Computed values

compound	symmetry	functional	remark	result
Pd₅Sn	C2/m, monoclinic	r2SCAN meta-GGA	-	average Pd Bader charge -0.18 e; average Sn Bader charge 0.90 e
Ag2InTe3	Cc	r²SCAN+rVV10	-	formation energy per atom -0.18 eV/atom
marcasite-type osmium ditelluride	-	r2SCAN meta-GGA	-	electron effective mass me* along the a direction 0.39 mₑ; electron effective mass along the c axis 0.39 mₑ; electron effective mass along b 0.55 mₑ
Ag₂Nb₂(P₂O₇)₃	P6₃/m, hexagonal	r²SCAN shifted to the HSE06 gap	-	ordinary-ray index of refraction at a wavelength of 589 nm 1.89; n (E ∥ c, λ = 589 nm) 1.81
La₅PdSe₄	I4/mmm, tetragonal	r²SCAN+rVV10	-	bulk resistivity times mean free path along the axis where the product is largest 56.3 ×10⁻¹⁶ Ω m²
YZn₄	I4/mmm, tetragonal	r2SCAN meta-GGA	-	N_4d(EF) of Y in states/(eV·Y atom) 1.27; N_3d(EF) of Zn in states/(eV·Zn atom) 0.010
MgAg₃Ga₂	Cmmm, orthorhombic	r2SCAN meta-GGA	-	bandwidth of hyperbolic dispersion 0.00 eV; interband ε2 averaged over 800–2500 nm 35
BaAg₂SnTe₃Se	P1, triclinic	r²SCAN+rVV10	-	dE_g/dP -90.5 meV/GPa; computed slope of Eg versus the natural logarithm of volume 2.60 eV; computed volume deformation potential of the minimum direct band gap 2.60 eV; bulk modulus (K) 28.7 GPa
BaSm2NiO5	Immm	HSE06 hybrid DFT	4f levels left out	computed VBM–CBM gap 3.57 eV
Sr₄MgAg	P2₁/m, monoclinic	r2SCAN meta-GGA	-	formation energy per atom -0.06 eV/atom
NiRhCu₂	C2/m, monoclinic	r²SCAN+SOC	-	magnetocrystalline anisotropy constant 0.64 MJ/m³; magnetocrystalline anisotropy energy 0.095 meV per magnetic atom; spin magnetisation 0.19 T
germanium telluride	Pmmn, orthorhombic	r²SCAN+rVV10	-	4s orbital population per Ge atom (occupied states) 1.9; barycentre of the filled part of the Ge 4s band referenced to the valence band edge Ev -7.69 eV; 4p orbital population per Ge atom (occupied states) 2.2; 5s orbital population per Te atom (occupied states) 1.8; barycentre of the filled part of the Te 5s band referenced to the valence band edge Ev -11.62 eV; 5p orbital population per Te atom (occupied states) 4.1